* Li2CuCl4 (C2/m, monoclinic): r²SCAN V/N 19.1 Å³ per atom
* NbMo4Ir5 (P4/mmm, tetragonal): r²SCAN shear modulus G 176 GPa, Young modulus 446 GPa, Poisson's ratio 0.27, ρ 16 g/cm3, bulk modulus −V(∂P/∂V) 320 GPa, A^U 0.65
* Sc3Rh4Sn (R-3m, rhombohedral): r²SCAN Sc–Rh nearest-neighbor distance 2.74 Å, Rh–Sn nearest-neighbor distance 2.79 Å
* Ag3Au4Al (P4/mmm, tetragonal): r²SCAN D(E_F) with spin-orbit interaction 0.26 per eV per atom
* Ca3MnN4 (Pmn2_1, orthorhombic): r²SCAN (remark: elastically unstable) C11 133 GPa, C12 106 GPa, C13 64.5 GPa, C22 140 GPa, C23 62.0 GPa, C33 112 GPa
* Cs3U2O6(PO4) (C2/c, monoclinic): r²SCAN E_hull 0.0 meV atom⁻¹, cohesive energy 5.70 eV per atom, ρ 5.59 g/cm3, ΔH_f (incl. SOC) -2.924 eV per atom
* YSc5Sb6 (C2/m): r2SCAN+rVV10 free-carrier plasma energy without interband screening 2.63 eV, energy of the lowest-lying plasmon 15.49 eV, solar energy absorption of an opaque layer 56 %, visible light transmittance of a 10 nm film 30 %, hyperbolic bandwidth 0.00 eV, mean imaginary part of the interband dielectric function from 800 to 2500 nm 11
* KYCdSe3 (Cmcm): r2SCAN+rVV10 n(K 3p) per atom summed over filled states 6.0, centroid of the occupied K 3p PDOS (E_VBM = 0) -13.37 eV, n(Y 4d) per atom summed over filled states 1.8, n(Cd 4d) per atom summed over filled states 10, centroid of the occupied Cd 4d PDOS (E_VBM = 0) -8.11 eV, n(Se 4p) per atom summed over filled states 4.9
* Pt2MnSi (Cmcm): r²SCAN average QTAIM charge of Pt -1.14 e, average QTAIM charge of Mn 1.04 e, average QTAIM charge of Si 1.23 e
* LiMg4Fe2H13 (P6_3/mmc, hexagonal): r²SCAN effective mass of electrons in the (001) plane 0.97 mₑ, electron effective mass m_e* along the c direction 1.3 mₑ
* YBi3Se6 (P2_1/m, monoclinic): r2SCAN+rVV10 shifted to the HSE06 gap long-wavelength limit of the optical refractive index n_∞ 3.48, electronic dielectric constant 12.1, n(589 nm) 4.43, zero-frequency electronic birefringence Δn(0) 0.134, birefringence value (Δn) at λ = 589 nm 0.254, lowest photon energy with direct absorption coefficient α_dir ≥ 1 μm⁻¹ 1.64 eV
* Mg2InAlF8 (C2/m, monoclinic): r²SCAN average Bader volume per Mg atom 4.9 Å^3, average Bader volume per In atom 26.6 Å^3, average Bader volume per Al atom 3.0 Å^3, average Bader volume per F atom 15.5 Å^3
* Y2Si3 (Imm2): r²SCAN lightness in the CIE L*a*b* color space 75, a* 1, b* 1, CIELAB chroma C* 2
* CuRu2O6 (P42/mnm): HSE calculated E_g^dir 1.01 eV
* C9H12Cl2CuN4 (P-1, triclinic): HSE magnitude of the largest Cu magnetic moment within atomic spheres 0.68 μB
* V3RuIr2 (P4/mmm, tetragonal): r²SCAN V/N 13.7 Å³ per atom
* Cs3RbTh2Te6 (C2/m, monoclinic): r2SCAN+rVV10 E_hull 16 meV atom⁻¹, cohesive energy 4.02 eV per atom, ρ 5.36 g/cm3, ΔH_f (incl. SOC) -1.445 eV per atom
* Rb6HgS4 (P6_3mc, hexagonal): HSE calculated energy gap 2.55 eV
* Sc4Co4Ge7 (I4/mmm, tetragonal): r²SCAN average Bader volume per Sc atom 11.0 Å^3, average Bader volume per Co atom 12.5 Å^3, average Bader volume per Ge atom 18.9 Å^3
* BaAg4Ge (Cmcm, orthorhombic): r²SCAN absorptive part of the interband relative permittivity at 3 eV 7.2, absorptive part of the interband relative permittivity at 5 eV 4.5
* Na2Sr3PaS6 (C2/m, monoclinic): r2SCAN+rVV10 V/N 25.1 Å³ per atom
* K2PtO2 (Cmc2_1, orthorhombic): r²SCAN hole effective mass along the a axis 0.91 mₑ, hole effective mass along the c axis 7.8 mₑ
* C5H9N3 (P2_12_12_1, orthorhombic): r2SCAN+rVV10 ΔE(VB1–VB2) 0.00 eV
* Rb3Co(CN)6 (P2_1/c, monoclinic): r²SCAN V/N 19.8 Å³ per atom
* CaLa3Au2 (Pmc21): r²SCAN ΔE_f -0.62 eV per atom
* Mn4Ta2O9 (P-3c1): r2SCAN+U electron band mass 1.20 mₑ
* Cu2Mg3(AsO4)3 (C2/c, monoclinic): r²SCAN ΔE_f -1.83 eV per atom
* C15H26O3S (P1, triclinic): r2SCAN+rVV10 n(S 3p) per atom summed over filled states 2.9, centroid of the occupied S 3p PDOS (E_VBM = 0) -4.24 eV
* TiNbFe2 (P4/mmm, tetragonal): r²SCAN V/N 14.0 Å³ per atom
* Ra2ScPuO6 (Fm-3m): r2SCAN+U Pu spin moment magnitude (with SOC) 2.58 μB
* NiIr3 (I4/mmm, tetragonal): r²SCAN D(E_F) with spin-orbit interaction 0.89 per eV per atom, atomisation energy per atom including spin-orbit effects 5.90 eV per atom
* TiPd6Al2 (C2/m, monoclinic): r²SCAN average QTAIM charge of Ti 1.54 e, average QTAIM charge of Pd -0.83 e, average QTAIM charge of Al 1.72 e